Calculated properties

Hg3Zn3Se4Te2 (Cm, no. 8), -0.8% biaxial strain parallel to (100) by r2SCAN meta-GGA → energy relative to the unstrained structure 0.806 meV per atom, mean in-plane normal stress in the tension-positive convention -0.556 GPa
InGaP2 (P3m1, no. 156), (0001) in-plane biaxial strain of -4.5%, no out-of-plane cell relaxation by r2SCAN meta-GGA → energy relative to the unstrained structure 60.09 meV per atom, mean in-plane normal stress in the tension-positive convention -10.10 GPa
WCr10 (C2/m, no. 12), (010) in-plane biaxial strain of +1%, no out-of-plane cell relaxation by PET-MAD-S 1.6 (machine-learned potential) → energy relative to the unstrained structure 3.397 meV per atom, mean in-plane normal stress in the tension-positive convention 4.523 GPa
ZnCdHg3S2Te3 (Pm, no. 6), (001) in-plane biaxial strain of +1%, no out-of-plane cell relaxation by r2SCAN meta-GGA → energy relative to the unstrained structure 1.761 meV per atom, mean in-plane normal stress in the tension-positive convention 1.006 GPa